PET-OMat-S (machine-learned potential) predicts that Al incorporated on the Cd sublattice (Al$_\text{Cd}$) in CaCdF$_{6}$Rb$_{2}$ [Fm$\bar{3}$m] (substitution level 1/4) has a substitution energy of -3.4 eV.

PBEsol predicts that MnPt2Ni9 [P-3m1] has a bulk modulus of 221 GPa.

B3PW91 predicts that In incorporated on the Al sublattice (In$_\text{Al}$) (site 2 of 4) in kyanite (Al$_{2}$O$_{5}$Si) [P$\bar{1}$] (substitution level 1/8) has a calculated widest gap near the Fermi level of 7.128 eV and a calculated gap between filled and empty levels of 7.128 eV. In the lab, undoped Al2O5Si (kyanite, P-1) shows a band gap of 9.4 eV (300 K, normal-incidence specular reflectance).

PBEsol predicts that Si incorporated on the In sublattice (Si$_\text{In}$) in InMgSr$_{3}$ [C2/c] (substitution level 1/6) has a density of states within about 0.4 eV of the Fermi level of 0.713 states/eV per atom.

AM05 gives Y incorporated on the La sublattice (Y$_\text{La}$) (15-fold site) in AlLa$_{3}$O [Cmcm] (substitution level 1/18) a density of states within about 0.4 eV of the Fermi level of 0.863 states/eV per atom.

r2SCAN gives a Mo$_{2}$Ta$_{3}$W$_{2}$(010) slab [P$\bar{1}$] (11.9 Å thick film) a mean distance to the nearest neighbour of 2.679 Å, a distance between the film's outermost nuclei of 10.87 Å and a shortest distance between two atoms of 2.650 Å.

PBEsol gives AlFeSi [I4mm] a lattice constant a of 3.039 Å and a lattice constant c of 7.786 Å.

PET-OMat-S (machine-learned potential) predicts that a neutral Mn-site vacancy (V$_\text{Mn}$) in cubic perovskite Cl$_{3}$CsMn (40-site supercell, all Δμ = 0 relative to the elemental phases) has a formation energy of 1.1 eV.

PET-OMat-S (machine-learned potential) gives Co incorporated on the Ga sublattice (Co$_\text{Ga}$) in CGaMo$_{2}$ MAX phase [P6$_{3}$/mmc] (substitution level 1/8) a substitution energy of 1.2 eV.

PBEsol+D3(BJ) predicts that Be$_{2}$MgTe$_{3}$ [Cc] (remark: doubtful: it includes the strain energy of another functional's geometry) has a formation energy of -0.4 eV/atom.

PBEsol gives a (001) film of RuFeIr3 (about 10 Å thick (on the ordered crystal's own axes), with Pt for the outermost Ir) a work function of 5.3 eV.

r²SCAN+D3(BJ) gives a neutral Sn-site vacancy (V$_\text{Sn}$) in Ca$_{6}$OSn$_{2}$ [Fm$\bar{3}$m] (simulation box of 36 atoms) (remark: doubtful: the moment doesn't fit the electron count, so bands are partly filled on this k-mesh) a net spin moment of the cell of 1.5 μB and a largest spin moment on one atom of 0.021 μB.

PBEsol predicts that Sr3Ca3HfO8 [C2/m] (remark: doubtful) has a hole mass (harmonic mean over directions) of 1.139 m_e.

HSE06 gives the (11-20) surface of Cd3S2Te [P3m1] (8.5 Å film) a calculated smallest direct gap of 2.211 eV.

HISS gives Ge$_{3}$Nb$_{3}$Ti$_{2}$ [P6$_{3}$/mcm] a density of states within about 0.4 eV of the Fermi level of 0.620 states/eV per atom.

rVV10 gives a neutral S-on-Ge antisite defect (S$_\text{Ge}$) (6-fold site) in Ge$_{2}$SSb$_{4}$Te$_{7}$ [Cm] (42-site supercell, all Δμ = 0 relative to the elemental phases) a formation energy of 1.0 eV.

r2SCAN gives a Ge$_{2}$PdPt$_{5}$Si(010) slab [Amm2] (5.7 Å thick film) a mean distance to the nearest neighbour of 2.446 Å, a distance between the film's outermost nuclei of 4.100 Å and a shortest distance between two atoms of 2.442 Å.

LDA predicts that Ga$_{2}$STe [C2/m] has a hole mass (harmonic mean over directions) of 0.282 m_e.

PBEsol gives F$_{9}$MnTi$_{2}$ [P$\bar{3}$m1] a density of states within about 0.4 eV of the Fermi level of 0.434 states/eV per atom, a spin polarisation near the Fermi level of 72.34 % and a largest spin moment on one atom of 4.292 μB.

r2SCAN gives the (110) surface of HfZrMoZn [P4mm] (9.5 Å film) a work function of 4.4 eV.

r2SCAN predicts that a neutral Mn-site vacancy (V$_\text{Mn}$) (site 1 of 3) in Co$_{6}$GeMn$_{5}$ [Immm] (simulation box of 24 atoms) has a mean outward shift of the defect site's first shell of neighbours of -0.122 Å and a largest shift of a host atom of 0.190 Å.

BLYP gives Ir$_{2}$Sn$_{3}$ [C2/c] a density of states within about 0.2 eV of the Fermi level of 0.389 states/eV per atom.

r²SCAN+rVV10 gives a neutral In-site vacancy (V$_\text{In}$) (site 2 of 3) in As$_{2}$Ga$_{5}$In$_{3}$P$_{6}$ [R3m] (simulation box of 48 atoms) (remark: doubtful) a net spin moment of the cell of 1 μB.

r²SCAN+SOC predicts that a neutral S vacancy (site 8 of 8) in Ta2NbWS8 [P3m1] (48-atom cell, from the pure elements) (remark: doubtful: it includes the strain energy of another functional's geometry) has a formation energy of 3.7 eV.